Calculated properties

1. bare Mo(110), inhibitor layer of 1-octanethiol (bound by OctSH → C8H17S* + ½ H2), 1.54 nm² cell, 0.7 molecules per nm²: r2SCAN+rVV10 mean interatomic distance of the S-Mo bonds to the surface 2.44 Å, average total Bader charge of the largest chemisorbed fragment of a molecule -0.71 e, shift in the slab cell's dipole moment on inhibitor coverage, relative to the uninhibited surface (positive end towards vacuum counted as positive) 0.81 e Å